First-principles data

Calculations on Ni<sub>2</sub>Hg<sub>2</sub>OF<sub>6</sub> (Fd-3m, cubic) with r2SCAN+U yield a largest altermagnetic splitting between spin-up and spin-down bands of 0.26 eV, an avg. altermagnetic splitting ΔE<sub>avg</sub> of 0.041 eV and an altermagnetic (AM) stabilisation energy ΔE = min(E<sub>non</sub>-AM) − min(E<sub>AM</sub>) of 0.2 meV per magnetic atom.
With r2SCAN+U, we obtain for olivine cobalt orthosilicate a largest altermagnetic splitting between spin-up and spin-down bands of 0.12 eV, an avg. altermagnetic splitting ΔE<sub>avg</sub> of 0.011 eV and an altermagnetic (AM) stabilisation energy ΔE = min(E<sub>non</sub>-AM) − min(E<sub>AM</sub>) of 3.2 meV per magnetic atom.